DFT results

| Formula | Symmetry | System | Method | Remark | Result |
|---|---|---|---|---|---|
| (001) facet of monoclinic-phase HfO2, fluorinated to 7.6 bridging F per nm² | - | surface Hf atom (bonded to 4 O and 2 F, and to F of the adsorbate; 1.1 Å below the adsorbate-free surface's top heavy atom; one of 2 alike) beside reacted hexafluorobutadiene (split into C4F5 (on Hf and O) and F (on Hf)), coverage 0.95 per nm² | PBEsol ΔSCF on r²SCAN+rVV10 geometries | its lab check passed, but had no case like this; one of several forms of this termination; the surface is metastable, as it has a lower form; its calibration, in a metal, may not carry over; other products may be lower; less sure for a transition metal in a compound | binding energy E_b of the hafnium 4f7/2 level with respect to the vacuum level of the surface without adsorbates (calibrated to one measured line) 22.30 eV |
| elementary step BH3(ad) → BH2(ad) + H(ad) on acac-modified Ir(111) (ligand density 1.9 nm⁻²) | - | 1.61 nm² cell, acac: acetylacetonate | harmonic transition-state theory on optB88-vdW//rev-vdW-DF2 | the same calculation in rev-vdW-DF2 missed its lab check on clean surfaces' barriers; any barrier to entering the layer is left out; the saddle is mainly another motion than the bond's breaking; further bonds break past the saddle | log10 γ (reaction probability per gas-phase collision with the surface, no blocking by the layer, 300 °C) 0.0 |
| gas-phase dissociative ionization e⁻ + VH(vinyl)3 → VH(vinyl)2 + C2H3⁺ + 2 e⁻ | - | - | PBE0-D3(BJ)//ωB97X-D3(BJ) | not checked against measurements | 0 K thermochemical threshold energy 10.80 eV |
| Ge-I | - | complex formed by In at a substitutional site and C at a substitutional site, at the measured lattice, charge -1, C3v symmetry, local vibrational mode: the 2nd highest of 2, mainly a stretch of In-C | RPBE | - | harmonic frequency calculated in the 64-atom host supercell with one k-point 508 cm^-1 |
| amorphous Ga-Zn-O with Ga:Zn = 1:2 | - | O atom (neighbours Zn at 1.91 Å (which has 4 O), Zn at 1.91 Å (4 O), Zn at 1.95 Å (4 O)), defect-free, quenched sample 4 | DFT (r2SCAN) | not checked against measurements; a learned potential made the glass | initial-state contribution to the O 1s binding energy shift from the average over O atoms in the defect-free film -0.59 eV |
| RhAl | No. 221 | Ge dopant on a Rh site | PBEsol on r²SCAN geometries | not checked against measurements | defect formation energy of dissolved Ge, chemical potentials fixed by bulk Ge and bulk Rh 3.55 eV |
| reaction of adsorbed hfac with adsorbed H2O2 to give adsorbed Hhfac and adsorbed OOH on Cu(111) | - | Hhfac: hexafluoroacetylacetone (enol), hfac: hexafluoroacetylacetonate | RPBE//rev-vdW-DF2 | not checked against measurements | reaction energy with each species adsorbed separately -0.14 eV |
| initially clean W(110) surface with H at a coverage of 3.5 × 10¹⁴ cm⁻² | - | recoil ejection of WH from the surface, kick along the outward normal to the group WH as a whole with ligands that it shared with its neighbours, which has 10 W-W and 2 H-W bonds to the surface and whose W lies 1.06 Å below the highest atom, 0.85 nm² cell at 0 K, one trajectory after a recoil of 10.88 eV, the departing fragment being the kicked atoms with any ligands that hung on them, less any that have broken away | r²SCAN molecular dynamics | - | height gained by the departing fragment at t = 174.62 fs 3.51 Å; height gained by the departing fragment at t = 234.34 fs 4.01 Å; height gained by the departing fragment at t = 305.45 fs 4.50 Å |
| amorphous InGaZnO4 with 6.9 OH per nm² | - | band of the antisymmetric C-H stretch of CH3 bonded to Ga (4 modes per cell) at the reacting site before the step O-GaMe2* + H2O → O-GaMe(OH)* + CH4 (earlier: GaMe3 binds at O-H and loses Me as CH4), 1.2 nm² cell | DFT (PBEsol) | not checked against measurements; one small patch, and a learned potential made the glass; noisy force constants | surface-normal component of the infrared intensity per cell 11 km/mol |
| SiF2–NH linkage (Si–N) in the cyclic silicon nitride cluster SiF2NH(SiH2NH)3 cleaved by HF together with H3O⁺ in aqueous solution | - | 3 further explicit waters, etchant at 1 mol/L, its parts already together, associative path | ωB97M-V/SMD//B3LYP-D4 | this method missed its lab check; another path, with a much lower barrier, may be taken instead; ωB97M-V's Si-N barriers are far below those from measured etch rates | ΔG‡ at 25 °C (maximum rise in G from the reactants or any prior minimum) 33.1 kJ/mol; log₁₀(k_TST/s⁻¹) per bond (25 °C, [preassociated etchant] = 1 M) 7.0 |
| CHNH* dissociation to CH* + NH* on NiAl(100)-Al | - | - | r²SCAN+rVV10//rev-vdW-DF2 | the same calculation in rev-vdW-DF2 missed its lab check | activation barrier relative to the adsorbed reactant 1.19 eV |
| the reaction HCOOH* → COOH* + H* on Rh(111) precovered with 1.9 (EtCp) per nm² | - | 1.57 nm² cell | rev-vdW-DF2 | - | C-H bond length in the transition state (breaking bond) 1.19 Å; magnitude of the TS imaginary frequency with the slab atoms held fixed 196 cm^-1; Bader charge on the adsorbate in the transition state (net) -0.35 e; zero-point energy correction to the forward activation energy -0.05 eV |
| oxidative addition Rh(CH2CHCH2)(CO)(g) + HF(g) → RhH(CH2CHCH2)F(CO)(g) | - | - | ωB97M-V//ωB97X-D3(BJ) | - | κ_Eck at 100 °C for the highest-lying TS 2; κ_Eck at 200 °C for the highest-lying TS 1.5; κ_Eck at 300 °C for the highest-lying TS 1.3; κ_Eck at 400 °C for the highest-lying TS 1.2 |
| bare β-Si3N4(10-10) | - | C atom (bonded to 3 H and N; one of 2 alike) of intact adsorbed SiMe3(NMe2), coverage 0.76 per nm² | HSE06 ΔSCF on r²SCAN+rVV10 geometries | its lab check passed, but had no case like this; a bond of the surface opens | binding energy E_b of the carbon 1s level with respect to the vacuum level of the surface without adsorbates (calibrated to one measured line) 292.29 eV |
| TaCl5 on TaSi2(10-12) with Si termination and an H precoverage of 13.8 per nm² | - | 1.53 nm² cell | rev-vdW-DF2 | - | longest Ta–Cl bond in the adsorbed species 2.34 Å |
| antipolar orthorhombic (Pbca) Hf0.5Zr0.5O2 doped with 12.5 cat.% Ce | - | clamped to the polar phase's (111) plane at +2% biaxial strain, in its own lowest orientation, one quasi-random Hf14Zr14Ce4O64 cell | DFT-LDA | not checked against measurements | minimum pseudocubic lattice parameter 5.086 Å; intermediate edge length of the pseudocubic cell 5.111 Å; longest pseudocubic axis 5.264 Å |
| zircon-type ZrSiO4 | - | complex formed by a N dopant on an O site and a La dopant on a Zr site, charge 0, spin 1, about Cs symmetry, nucleus: O with 1 Si at 1.61 Å, 1 Zr at 2.16 Å and 1 La at 2.34 Å, 2.76 Å from the atom with the most spin | PBEsol on HSE06 geometries | the ground state is unsure | ¹⁷O Fermi contact term -0.43 MHz; anisotropic part b of the ¹⁷O hyperfine interaction (A∥ = a_iso + 2b) -1.33 MHz; ¹⁷O quadrupole coupling constant -2.71 MHz; net unpaired spin inside the atomic Voronoi polyhedron 0.020 electrons |
| splitting of surface-bound NiCl2 into adsorbed NiCl and one chlorine adatom on the silicon-terminated (111) face of NiSi2 precovered with 7.8 hydrogen atoms per square nanometer | - | 1.15 nm² cell | rev-vdW-DF2 | this method puts whole depositions too far uphill; the layer rearranges into a higher form than its reference, and a lower one may exist; it may split as it lands; an adsorbed state may be short-lived | reaction energy with each species adsorbed separately -0.36 eV |
| amorphous In-Ga-Zn-O (In:Ga:Zn = 2:1:3) | - | Ga atom (bonded to 4 O; 3.67 Å from the defect) at an O vacancy holding one H (charge +1; as H on metal; the missing O was bonded to 1 In, 1 Ga and 1 Zn; nearest metals Zn at 1.9 Å, In at 2.2 Å, In at 3.0 Å, Zn at 3.1 Å and Zn at 3.1 Å) | HSE06 on r²SCAN geometries | such values missed their lab check; a learned potential made the glass; includes a lasting rearrangement of the glass; the sign means little, as η is near 1 | ⁷¹Ga quadrupolar coupling constant C_Q 23.0 MHz |
| polar orthorhombic (Pca21) ZrO2 with Si on 3.12% of the cation sites and Ti on 3.12% of the cation sites | - | stress-free, one quasi-random Zr30SiTiO64 cell, uniform polarization reversal with oxygen crossing the cation planes, through Pbcm | HSE06 on r²SCAN+rVV10 geometries | the polar phase is strongly distorted | theoretical E_gap (at the transition state) 4.8 eV |
| the reaction MoF5* → MoF4* + F* on Si-terminated Mo3Si(110) precovered with 3.0 N(CH3)2 per nm² | - | 1.35 nm² cell | RPBE//rev-vdW-DF2 | the layer rearranges into a higher form than its reference, and a lower one may exist | activation barrier relative to the adsorbed reactant 0.19 eV; TS energy vs. gas-phase reactant -0.68 eV; transition-state energy relative to that on the clean surface, both referenced to the gas phase 0.69 eV |
| solid Fe(C8H7F3NOS)2 (C8H7F3NOS has SMILES Cc1nc(C=C([O-])C(F)(F)F)sc1C) | - | molecular crystal, space group C2/c, 4 formula units per primitive cell | rev-vdW-DF2 | - | mean bond length ⟨d(Fe–O)⟩ 1.907 Å; mean bond length ⟨d(Fe–N)⟩ 2.021 Å; minimum intermolecular F–H distance 2.39 Å; minimum intermolecular S–O distance 3.18 Å; minimum intermolecular C–H distance 2.76 Å; minimum intermolecular Fe–S distance 3.61 Å |
| diffusion of the pair of substitutional Mg and a vacancy on Si sites along the (211) twin boundary in C11b MoSi2 | - | - | RPBE | not checked against measurements; may be too low, as the bulk's cell is small | defect segregation energy with respect to bulk MoSi2 (negative = bound) -2.44 eV |
| Si(100)-(2×1), with one H on each dimer atom | - | reaction Si-H* + Al(iBu)3 → Si-Al(iBu)2* + isobutane (ligand exchange on a hydrogen-ended surface), 1.18 nm² cell | transition-state theory on HSE06-D3(BJ)//r²SCAN+rVV10 with a ωB97M-V cluster correction | not checked against measurements; crowded by its periodic images | log10 of the rate constant (s⁻¹) for reaction from the adsorbed state at 100 °C -4.2; log10 of the rate constant (s⁻¹) for reaction from the adsorbed state at 200 °C -0.6; log10 of the rate constant (s⁻¹) for reaction from the adsorbed state at 300 °C 1.7; log10 of the rate constant (s⁻¹) for reaction from the adsorbed state at 400 °C 3.4 |